DFT results

MoC [P-6m2], Be migration by the vacancy mechanism, on Mo's site, paired with a vacancy of Mo; optB86b-vdW on r²SCAN geometries (remark: the same calculation in r2SCAN missed its lab check); activation energy for diffusion with a frozen-in vacancy concentration 2.15 eV
ScAl [Pm-3m, cubic], Ir diffusion via vacancies, on Al's site, paired with a vacancy of Al; RPBE on r²SCAN geometries (remark: the same calculation in r2SCAN missed its lab check; the whole cell distorts, so it may depend on the cell's size; an upper bound); activation energy for diffusion with a frozen-in vacancy concentration 2.25 eV
RuSi [Pm-3m, cubic], Nb diffusion via vacancies, on Ru's site, paired with a vacancy of Ru; optB86b-vdW on r²SCAN geometries (remark: the same calculation in r2SCAN missed its lab check; may not be converged with the cell's size; an upper bound); activation energy for diffusion with a frozen-in vacancy concentration 3.23 eV
TiSi<sub>2</sub> [Cmcm, orthorhombic], Co diffusion via vacancies, on Si's site, paired with a vacancy of Si, axes a < c < b; optB86b-vdW on r²SCAN geometries (remark: the same calculation in r2SCAN missed its lab check); activation energy for diffusion with a frozen-in vacancy concentration 1.33 eV